SOGGA run on rock-salt tin(II) selenide, I on the Se site, on 1 of 16 sublattice sites (remark: doubtful) finished: ΔE_sub = 0.48 eV